{"compound": "NiO2", "space_group": "P63mc", "system": "-0.75% biaxial strain in the (0001) plane", "method": "HSE06+D3", "remark": "without LO-TO splitting", "highest zone-center phonon frequency [cm-1]": 730}
{"compound": "Al7CuBa2", "space_group": "P-4m2", "method": "SevenNet-0 (machine-learned potential)", "remark": "without LO-TO splitting", "highest zone-center phonon frequency [cm-1]": 294}
{"compound": "WTiN2", "space_group": "Pmm2", "method": "PET-OMAD-S (machine-learned potential)", "remark": "without LO-TO splitting", "highest zone-center phonon frequency [cm-1]": 622}
{"compound": "ScSr2PO6", "space_group": "Fm-3m", "method": "PBEsol", "remark": "without LO-TO splitting", "highest zone-center phonon frequency [cm-1]": 824}
{"compound": "ZrTi2Se6", "space_group": "R-3", "system": "+4.5% biaxial strain in the (0001) plane", "method": "rVV10", "remark": "without LO-TO splitting", "highest zone-center phonon frequency [cm-1]": 233}
{"compound": "GaAuHf", "space_group": "F-43m", "method": "PET-OMat-S (machine-learned potential)", "remark": "without LO-TO splitting", "highest zone-center phonon frequency [cm-1]": 167}
{"compound": "WNbTa4", "space_group": "C2/m", "system": "+1.6% isotropic strain within the (010) plane", "method": "PBEsol", "remark": "without LO-TO splitting", "highest zone-center phonon frequency [cm-1]": 202}
{"compound": "Ru7Mo", "space_group": "Fmm2", "method": "GFN1-xTB (tight binding)", "remark": "without LO-TO splitting", "highest zone-center phonon frequency [cm-1]": 199}